Computed values

compound  case  functional  conduction-band effective mass [m_e]  expt.
coesite (SiO₂)  -0.8% biaxial strain in the (010) plane  DFT (r2SCAN)  0.48  SiO2 (amorphous): electron mass = 0.5 m_e (film, tunnelling effective mass, thermally grown thin oxide, Fowler-Nordheim tunnelling)